Calculated properties

## La₂BiN [P4/nmm]
r²SCAN + SOC results
remark: The undoped crystal's own electrons and holes change the coefficient by 10 μV/K or more up to 10²⁰ per cm³ at 300 K, up to 10²⁰ at 600 K and up to 10²¹ at 900 K, and the second set's often at heavier doping and lower temperature too. Those values, of which some even have their sign reversed, hang on the overlap, and on giving electrons and holes the same relaxation time. r2SCAN can close a real gap. HSE06 gives these bands no gap
intrinsic carrier density at room temperature: 9.2e+19 cm⁻³
intrinsic carrier density at 600 K: 1.4e+20 cm⁻³
intrinsic carrier density at 900 K: 2e+20 cm⁻³

## CaSO₄ [P6₂22], mobile holes (h⁺)
HSE06 + SOC results
thermoelectric power at 900 K and a carrier density of 1e+18 cm⁻³: 806 uV/K
thermoelectric power at 900 K and a carrier density of 1e+19 cm⁻³: 608 uV/K
thermoelectric power at 900 K and a carrier density of 1e+20 cm⁻³: 410 uV/K
thermoelectric power at 900 K and a carrier density of 1e+21 cm⁻³: 216 uV/K

## Sr3Lu4O9 [R32], electrons
r²SCAN + SOC results
thermoelectric power at 600 K and a carrier density of 1e+18 cm⁻³: -490 uV/K
thermoelectric power at 600 K and a carrier density of 1e+19 cm⁻³: -294 uV/K
thermoelectric power at 600 K and a carrier density of 1e+20 cm⁻³: -121 uV/K
thermoelectric power at 600 K and a carrier density of 1e+21 cm⁻³: -9 uV/K

## Ca₃VN₃ [Cmcm]
r²SCAN results
conduction-band Fröhlich electron–phonon coupling constant: 1.45
polaron binding energy for electrons: 75 meV
electron polaron effective mass: 1.3 mₑ
average energy of the polar longitudinal-optic modes: 51 meV

## HoSI [Pmmn], at 300 K
r²SCAN+rVV10 results
median heat-carrier speed in the most thermally conductive direction: 1.3 km s⁻¹
median lifetime of the phonons responsible for heat conduction along the easiest heat-flow direction: 10 ps

## Sr3Ga4O9 [P-1]
r²SCAN results
mean on-site force constant Φ_ii of Sr: 116 N/m
mean on-site force constant Φ_ii of Ga: 382 N/m
mean on-site force constant Φ_ii of O: 216 N/m

## LaGeTeO₆ [P312]
r²SCAN results
enthalpy of formation: -2.02 eV per atom

## phe-BeP₂N₄, at 300 K
r²SCAN results
median MFP of heat-carrying phonons: 430 nm
median speed of heat-carrying phonons: 6.3 km s⁻¹
median lifetime of the phonons responsible for heat conduction: 52 ps